DFT results

At the DFT-r2SCAN level, Mg₃ZnO₄ (Cmmm) (+2% (001) biaxial strain) shows a mean lattice thermal conductivity at 300 K of 14.83 W/(m K) and a mean lattice thermal conductivity at 300 K with a single isotope of each element of 15.29 W/(m K).

According to DFT-PBEsol, titanium monosilicide (P4/mmm) (cell parameters taken from TiAl) has a lowest optical phonon at the zone centre (negative if imaginary) of 160.9 cm⁻¹.